First-principles data

When Hf₄TaS₉Te in P3m1 is calculated with rev-vdW-DF2, the volume per atom is 22 Å³/atom.